Computed values

- PbAgSeF (space group P4/nmm), (100) surface, d_slab = 12.3 Å: DFT-r2SCAN EA 3.33 eV
- MgZrN2 (space group Pnma), (100) surface, 9.6 Å film: HISS EA 1.82 eV
- MnGaGe (space group I4/mmm), (001) surface, 11.5 Å film: DFT-HSE06 net magnetic moment μ 1.26 μB/atom
- inverse Heusler CoFe2Si, (110) surface, d_slab = 5.9 Å: DFT-PBEsol net magnetic moment μ 1.31 μB/atom
- Cu2TlInS4 (space group I-4), Sn substituting for Tl, 1 in 4: MS-B86bl (remark: doubtful: it includes the strain energy of another functional's geometry) ΔE_sub 0.02 eV
- ZnY6GeN8 (space group P-42m), neutral nitrogen vacancy defect (Vac_N) (next to 1 Ge), periodic cell with 32 atoms: DFT-r2SCAN largest host-atom relaxation distance 0.075 Å
- Ru3TaTi2 (space group Cmmm), (010) surface, d_slab = 13.0 Å: GAM (remark: doubtful: it includes the strain energy of another functional's geometry) surface formation energy 2.76 J/m2
- Eu2PI (space group R-3m), (11-20) surface, 8.5 Å film: DFT-PBEsol surface formation energy 0.81 J/m2
- In5AlN4As2 (space group P3m1), Sn substituting for In (site 1 of 5), 1 in 15: HISS density of electronic states g(E) within roughly 0.4 eV on either side of the Fermi level 0.089 states/eV per atom
- InAgSTe (space group Cc), (010) surface, d_slab = 13.0 Å: MS1 (remark: doubtful: it includes the strain energy of another functional's geometry) surface formation energy 0.30 J/m2
- Mg3Si2 (space group P4/mbm), neutral Kr interstitial, 40-atom cell: DFT-PBEsol density of electronic states g(E) within roughly 0.4 eV on either side of the Fermi level 0.294 states/eV per atom
- Mg2Cd3S4Se (space group Imm2), (100) surface, 8.2 Å film: DFT-PBEsol calculated direct gap Eg,dir 2.089 eV
- Sn2Hf2S7Se (space group Pm), neutral antisite selenium on the tin sublattice (Se_Sn) (next to 6 S), periodic cell with 24 atoms: HSE06+D3(BJ) calculated largest energy gap near the Fermi level 0.942 eV, calculated occupied-unoccupied gap 0.942 eV
- AuLaSb (space group P63/mmc), tin-on-antimony substitution (Sn_Sb), sublattice concentration 1/12: DFT-r2SCAN a-axis lattice constant 4.675 Å, c-axis length 17.19 Å, average distance from the dopant site to its 3 nearest neighbors 2.756 Å, per-atom volume change ΔV/V0 -0.105 %
- Al8Ga2P4Sb5As (space group C2): DFT-r2SCAN E_form -0.39 eV per atom
- Zr4O (space group Pm-3m), S substituting for O, 1 in 7: BEEF-vdW density of electronic states g(E) within roughly 0.4 eV on either side of the Fermi level 0.849 states/eV per atom
- Cr3Si-type triniobium aluminide, rhenium-on-aluminum substitution (Re_Al), sublattice concentration 1/8: r²SCAN+SOC density of electronic states g(E) within roughly 0.4 eV on either side of the Fermi level 1.064 states/eV per atom
- Sc4ZnC2Bi (space group P-6m2), (11-20) surface, d_slab = 5.0 Å: r²SCAN+rVV10 electron work function 3.47 eV
- H8N2IBr (space group P4mm): HSE06+D3 crystallographic density Dx 2.646 g/cm³, mean nearest-neighbour (NN) spacing 1.273 Å, a-axis lattice constant 5.931 Å, average distance from I to its 4 nearest neighbors 2.564 Å, average distance from Br to its 4 nearest neighbors 2.392 Å
- In2Zn3Ge3N8 (space group Cmm2), neutral antisite zinc on the germanium sublattice (Zn_Ge) (site 1 of 2), 32-atom cell, μi = μi(pure element): DFT-HSE06 (remark: doubtful: it includes the strain energy of another functional's geometry) E_f 1.03 eV
- AuPd5 (space group Cmmm): DFT-HSE06 (remark: doubtful: it includes the strain energy of another functional's geometry) E_form -0.05 eV per atom
- Hg2CdMgTe4 (space group I-42m), zinc-on-mercury substitution (Zn_Hg), sublattice concentration 1/8: SevenNet-l3i5 (machine-learned potential) ΔE_sub -0.56 eV
- Ga2BN2P (space group Imm2), (100) surface, d_slab = 9.6 Å: PBEsol+D3(BJ) E_vac − E_VBM 5.24 eV
- AlFeMnNb (space group F-43m), (110) surface, d_slab = 6.2 Å: HISS (remark: doubtful) electron work function 4.52 eV